{"formula": "rhombohedral MnCo5Al4", "sg": "R-3m, rhombohedral", "xc": "r²SCAN, with independent particles", "optical constant k of the film at 365 nm": 2.39, "365 nm refractive index (RI) of the film": 2.64}
{"formula": "orthorhombic NaCu2O2", "sg": "Pnma, orthorhombic", "xc": "r²SCAN with the gap of HSE06, with independent particles", "optical constant k of the film at 365 nm": 0.44, "365 nm refractive index (RI) of the film": 2.60}
{"formula": "orthorhombic BaMn2O3", "sg": "Immm, orthorhombic", "xc": "r²SCAN with the gap of HSE06, with independent particles", "optical constant k of the film at 365 nm": 0.04, "365 nm refractive index (RI) of the film": 2.34}
{"formula": "orthorhombic Ti3ZnN", "sg": "Cmcm, orthorhombic", "xc": "r²SCAN, with independent particles", "optical constant k of the film at 365 nm": 2.40, "365 nm refractive index (RI) of the film": 2.23}